| formula | case | method | remark | ⁹¹Zr anisotropic hyperfine coupling constant b (A∥ = a + 2b) [MHz] |
|---|---|---|---|---|
| monoclinic ZrO₂ | complex formed by Zr-site Ge and O-site N, charge 0, spin 1/2, on the O site with 3 Zr at a mean 2.09 Å, about C1 symmetry, nucleus: Zr with 6 O at 2.03 to 2.27 Å and 1 N at 2.28 Å, 2.28 Å from the atom with the most spin | PBEsol on HSE06 geometries | this charge is never the stable one; the isotropic part lacks core polarization | 0.71 |